Calculated properties

When MnP-type palladium monogermanide(010) (slab thickness = 3.6 Å) is calculated with optB88-vdW, the vacuum work function is 4.9 eV.